Simulation summary

Within r2SCAN+rVV10, the thallium hafnium selenide Tl2HfSe3 in P2_1/m is found to have a number of 6s electrons per thallium atom in filled states of 1.9, a centroid of the occupied Tl 6s PDOS (E_VBM = 0) of -5.04 eV, a number of 6p electrons per thallium atom in filled states of 1.0, a number of 5d electrons per hafnium atom in filled states of 2.6, a number of 4p electrons per selenium atom in filled states of 4.6 and a centroid of the occupied Se 4p PDOS (E_VBM = 0) of -2.91 eV. Within r2SCAN, the La-Au-Zn compound LaAu11Zn in C2/m is found to have a number of 5d electrons per lanthanum atom in filled states of 2.1, an occupied La 5d band center relative to the Fermi level of -3.50 eV, a number of 4f electrons per lanthanum atom in filled states of 0.2, an occupied La 4f band center relative to the Fermi level of -2.56 eV, a number of 5d electrons per gold atom in filled states of 9.7 and an occupied Au 5d band center relative to the Fermi level of -4.50 eV. Within HSE06, the neodymium holmium sulfide NdHo3S6 in P2_1/m (remark: 4f levels left out) is found to have a calculated Eg of 1.80 eV. Sr4As2O in I4/mmm was studied in r2SCAN+rVV10, where its slope of Eg versus pressure equals -25.8 meV/GPa, its calculated bandgap volume deformation potential αV equals 1.37 eV, its calculated direct band gap deformation potential ∂Eg,dir/∂ln V equals 1.38 eV and its bulk modulus equals 52.9 GPa.